Computed values

| Compound | Case | Theory | Remark | XPS chemical shift of As 3d5/2 from the substrate component [eV] | Initial-state part of BE(As 3d5/2) − BE(substrate As 3d5/2) [eV] | Screening component of the substrate-referenced arsenic 3d5/2 binding-energy shift [eV] |
|---|---|---|---|---|---|---|
| bare GaAs(110) surface | surface As atom (bonded to 3 Ga and As; 0.2 Å below the adsorbate-free surface's top heavy atom) beside reacted SF6 (split into F3S (with no bond to the surface) and 3 × F (on Ga)), adsorption density 0.74 nm⁻² | r²SCAN ΔSCF on r²SCAN+rVV10 geometries | its lab check passed, but had no case like this; other products may be lower | 0.27 | 0.25 | 0.02 |